compound  case  method  remark  O K-edge XAS peak cross-section (1st of 2 peaks) [Mb]  O K-edge XAS peak cross-section (peak 2 of 2) [Mb]
non-crystalline InGaZnO4  O atom (neighbours Ga at 1.87 Å (which has 4 O), Ga at 2.02 Å (5 O), In at 2.27 Å (6 O), In at 2.45 Å (6 O)), non-defective cell, melt-quench realization 4, spectrum broadened by 1 eV, photon energies calibrated using the experimental ZnO peak  r²SCAN with a full core hole  not checked against measurements; a learned potential made the glass  1.23  0.76